Calculated properties

compound & symmetry & case & method & remark & result \\
\hline
TaNbRu2 & P4/mmm & - & MACE-MPA-0 (machine-learned potential) & - & formation energy -0.28 eV/atom \\
ordered Cs0.75Na0.25Cl & Pm-3m & - & r²SCAN+D3(BJ) & doubtful: it includes the strain energy of another functional's geometry & formation energy -2.15 eV/atom \\
GaAl2N3 & I4/mmm & +3% uniaxial strain along [100], other dimensions held & PBEsol & doubtful & hole mass (harmonic mean over directions) 0.553 m_e \\
c-BN & - & at 6 GPa & PBE+D3 & - & hole mass (harmonic mean over directions) 0.522 m_e \\